With r2SCAN molecular dynamics, we obtain for one impact of a neutral 25 eV F atom on bare Si(100), with buckled dimers (p(2×2)) (incident along the normal, aimed at a point 0.1 Å from the highest Si atom, on a line that passes 0.10 Å from Si at the top and 1.82 Å from Si 1.4 Å below the top, slab at 0 K, at the moment of the greatest force on the projectile) (remark: the pseudopotentials make the closest collision's repulsion too low; the slab is thin for this impact; one trajectory, not a mean) a depth of the projectile (below the host's highest atom, negative above it) of -0.94 Å.